Compound & Space group & System & Method & Remark & Result \\
\hline
ZnTiNb2O8 & P2 & - & HSE06 & - & theoretical width of the largest electronic gap close to EF 4.131 eV; theoretical energy gap between occupied and unoccupied states 4.131 eV \\
SrWO4 & C2/c & Zr substituting for Sr, 1 in 4 & HSE06 & doubtful: the moment doesn't fit the electron count, so bands are partly filled on this k-mesh & theoretical width of the largest electronic gap close to EF 3.187 eV; theoretical energy gap between occupied and unoccupied states 0.000 eV; total magnetization of the cell 1 μ_B; largest local magnetic moment (spin contribution) 0.335 μ_B \\
In5Al2Sb7 & P1 & - & HSE06 & - & theoretical width of the largest electronic gap close to EF 0.861 eV; theoretical energy gap between occupied and unoccupied states 0.861 eV \\
ordered BaSe1.5S0.5 & P1 & nitrogen at the sulfur position (N_S), 16.7% N-doped & HSE06 & - & theoretical width of the largest electronic gap close to EF 1.503 eV; theoretical energy gap between occupied and unoccupied states 1.503 eV; total magnetization of the cell 1 μ_B; largest local magnetic moment (spin contribution) 0.571 μ_B \\
BaCaSbBr & R-3m & - & r2SCAN+D3(BJ)-ATM & - & theoretical width of the largest electronic gap close to EF 2.299 eV; theoretical energy gap between occupied and unoccupied states 2.299 eV \\
beta-Sr2SiO4 & P21/c & - & revM06 & - & theoretical width of the largest electronic gap close to EF 8.272 eV; theoretical energy gap between occupied and unoccupied states 8.272 eV \\
monoclinic ZnWO4 & - & selenium at the oxygen position (Se_O) (2-fold site), 1/16 substitution & CAM-B3LYP & doubtful: it relaxed to a cell whose proportions differ from the given one's by over 8% & theoretical width of the largest electronic gap close to EF 6.560 eV; theoretical energy gap between occupied and unoccupied states 6.560 eV \\
BaSrSbI & R3m & tin at the antimony position (Sn_Sb), 1/7 substitution & HSE06 & - & theoretical width of the largest electronic gap close to EF 0.723 eV; theoretical energy gap between occupied and unoccupied states 0.723 eV; total magnetization of the cell 1 μ_B; largest local magnetic moment (spin contribution) 0.288 μ_B \\